## CH3OH* → CH2OH* + H* on Rh(111) at a MeCp precoverage of 1.9 nm⁻², 1.57 nm² cell
RPBE//rev-vdW-DF2 results
remark: any barrier to entering the layer is left out
transition-state energy relative to the gas-phase reactant: 0.98 eV

## the reaction MoO2(acac)2* → MoO(acac)2* + O* on Mo(110) precovered with 4.6 H per nm², 1.75 nm² cell, acac: acetylacetonate
r²SCAN+rVV10//rev-vdW-DF2 results
remark: the same calculation in rev-vdW-DF2 missed its lab check on clean surfaces' barriers
transition-state energy relative to the gas-phase reactant: -6.36 eV